Simulation summary

compound; symmetry; case; method; remark; result
(001) CuCl2; -; reaction Cu* + 2 Cl* + 2 H(Me2amd)(g) → Cu vacancy + Cu(Me2amd)2(g) + 2 HCl(g) (Me2amd = N,N'-dimethylacetamidinate) at a top Cu atom (originally bonded to 4 Cl), 1.67 nm² cell; RPBE//r2SCAN+rVV10; "r2SCAN+rVV10 missed its lab check on which materials etch; a lower magnetic state may exist; its electronic state is in doubt"; overall reaction energy, normalised to the number of atoms removed 2.32 eV
SiO2 on (110) silicon; -; "added P atom (bonded to 3 O at 1.59 to 1.64 Å; 4.3 Å into the amorphous SiO2 from the interface) at a Si dangling bond (backed by three O) with P in place of the Si (charge 0; 4.3 Å into the amorphous SiO2 from the interface) in a stack"; HSE06; one small model of the interface; P IAO charge (ground state) 1.32 e
wolfram (W); #229; Al_W-O_i pair, 108-site supercell, 3.64 Å apart, sharing 1 host neighbour, O beside 4 W; r2SCAN; -; d_min(O-W) 1.95 Å
zero-bias MIM junction of FE Hf0.5Zr0.5O2(001) (Pca2_1) with W(110) on both sides; -; 8 cation planes thick, ordered alloy, bcc W strained to fit the film, single domain, polarization counted from cubic fluorite, with Ga in place of all the outermost cations and 1/2 O removed for each outermost cation at its top interface; r2SCAN+rVV10; "not checked against measurements; an interface reacted"; "shift in the average of the top and bottom electron barriers on switching the polarization from down to up -0.76 eV; [E(P↑) − E(P↓)]/A -1.23 J m-2; top electrode (TE) bias at which neither polarisation direction is energetically favoured (first-order approximation) 1.21 V"